## CGe5 (I-4m2, no. 119)
r2SCAN results
calculated energy gap: 0.00 eV

## AlB3N4 (Pmm2), at 1 GPa
HSE06+D3(BJ) results
calculated energy gap: 3.65 eV